First-principles data

compound; space group; method; potassium electric field gradient (V_zz) [×10²¹ V/m²]; potassium electric field gradient (EFG) asymmetry parameter; K quadrupolar coupling magnitude [MHz]; frequency of the uppermost K NQR line [MHz]; sodium electric field gradient (V_zz) [×10²¹ V/m²]; sodium electric field gradient (EFG) asymmetry parameter
KNaPo; Pnma; r²SCAN+rVV10; 0.80; 0.02; 1.16; 0.580; 0.163; 0.08